[r2SCAN meta-GGA] Fe₃Pd (space group Fm3̄m): magnetization M = 2.3 μ_B/atom
[r2SCAN meta-GGA] B₂O₂Os₅TaTh₂ (space group I4/mmm): average volume per atom = 15 Å^3/atom
[r2SCAN+rVV10] AgBi₄GaSn₂ (space group Cm): D_calc = 8.40 g/cm³, E_compound − E_competing phases = 28 meV/atom, cohesive energy = 2.89 eV per atom, D(EF) = 0.14 per eV per atom
[HSE06 hybrid DFT] Li6MnO4 (space group P42/nmc): maximum local moment m_max = 3.97 μ_B, μ0M = 0.00 T, energy of the lowest non-ferromagnetic order relative to the ferromagnetic state = -2 meV per magnetic atom
[r2SCAN meta-GGA] Bi₂La₂Rh₃ (space group I2₁3): K0 = 69 GPa
[r2SCAN+rVV10] F₇NbSc (space group Imm2): D_calc = 3.69 g/cm³, E_compound − E_competing phases = 3 meV/atom, cohesive energy = 5.63 eV per atom
[r2SCAN+U+rVV10] ZnNiSb2O5 (space group P21/c): maximum local moment m_max = 1.66 μ_B, μ0M = 0.00 T, energy of the lowest non-ferromagnetic order relative to the ferromagnetic state = -1 meV per magnetic atom
[r2SCAN meta-GGA] O₅Y₄ (space group P4̄3m): average volume per atom = 17 Å^3/atom
[r2SCAN meta-GGA] As₂Be₂Mg (space group P3̄m1): average volume per atom = 16 Å^3/atom
[r2SCAN meta-GGA] Br₃CCs₄N (space group R3m): shear modulus μ = 5 GPa, modulus of elasticity = 13 GPa
[r2SCAN meta-GGA] HfNa₃O₅Tb (space group P2₁/c) (remark: 4f moments left out): magnetization M = 0.0 μ_B/atom
[r2SCAN meta-GGA] Cs₃Se₃Si (space group C2/m), (110) face: ionization potential (IP) = 3.2 eV